{"formula": "bare Cu(111)", "case": "reaction thiophene → C4H3S* + H* (by C-H scission), 0.88 nm² cell", "xc": "rev-vdW-DF2//r2SCAN+rVV10", "remark": "not checked against measurements", "reaction energy before product desorption, relative to the separated reactants, with the surface annealed [eV]": -0.13}
{"formula": "otherwise clean Si(001)-2×1 in which one As atom replaces the first atom's dimer partner", "case": "reaction H* + H* → H2(g) (recombinative desorption) at neighbouring atoms of two dimers in one row (Si-H and Si-H), 2.36 nm² cell", "xc": "rev-vdW-DF2//r2SCAN+rVV10", "remark": "not checked against measurements; a bare dimer is flat rather than buckled in some state", "reaction energy with products at infinite separation [eV]": 1.86, "reaction energy to the adsorbed products, before desorption [eV]": 1.99}
{"formula": "reaction SiICH2CHCH2* → CH2CHCH2* + SiI* on Si-terminated PtSi(011) (axes b < a < c)", "xc": "rev-vdW-DF2", "remark": "not checked against measurements", "reaction energy E_rxn, non-interacting separate adsorbates [eV]": 0.22}
{"formula": "Mo(110) with 0.9×10¹⁴ cm⁻² F adsorbed on the terrace", "case": "etch step *MoF3 + *F → MoF4(g) (the Mo is an adatom, and takes F from the terrace), 1.12 nm² cell", "xc": "RPBE//r2SCAN+rVV10", "remark": "not checked against measurements; the open-shell product is less sure", "ΔE_rxn (to separated products) [eV]": 2.45}
{"formula": "H/Si(001)-(2×1) with one subsurface Ge atom under the active site", "case": "reaction H(g) + H* → H2(g) (abstraction by a radical) at a surface Si atom, 2.36 nm² cell", "xc": "rev-vdW-DF2//r2SCAN+rVV10", "remark": "not checked against measurements", "overall reaction energy, from separated reactants to separated products [eV]": -1.28, "ΔE_rxn from the separated reactants to the adsorbed products, prior to desorption [eV]": -1.32, "energy needed to release the adsorbed product into the gas phase [eV]": 0.04}
{"formula": "dimerized Si(100)-(2×1) slab bearing one NH2 per dimer along one side of the row and one H per dimer along the other", "case": "reaction aniline → NHPh* + H* (by N-H scission, opening one of the surface's Si-Si bonds), 1.18 nm² cell", "xc": "HSE06-D3(BJ)//r2SCAN+rVV10", "remark": "not checked against measurements", "reaction energy from the separated reactants to the adsorbed products [eV]": -0.69}
{"formula": "a-SiO2 with a surface OH coverage of 4.1 per nm²", "case": "reaction [C2H3O2]* + MoO2Br2 → Br* + [C2H3O2]MoO2Br at a full inhibitor layer of acetic acid (bound by AcOH + OH* → C2H3O2* + H2O; 3.4 per nm²), 1.45 nm² cell", "xc": "rev-vdW-DF2//r2SCAN+rVV10", "remark": "not checked against measurements; one patch of a glass that a learned potential made; the slab has a lower form", "energy of the separated products relative to the separated reactants [eV]": 0.69}
{"formula": "Si40C44H60 model of a-SiC:H at 42 at% H", "case": "reaction Si-H + H2 → Si-H + H2 of one molecule with one Si-H bond, at one 1.48 Å bond picked as typical, with the attacked Si bonded to H at 1.48, C at 1.84, C at 1.88 and C at 1.95 Å, and the leaving H to 1 Si", "xc": "PBE0-D3(BJ) on r2SCAN+rVV10 geometries", "remark": "the same calculation in r2SCAN+rVV10 missed its lab check on reaction energies; the glass is a bond-switching model; an exchange, so it measures only a rearrangement of the glass", "reaction energy ΔE (from the isolated molecule and bare glass, byproduct released as gas, negative if favorable) [eV]": 0.00}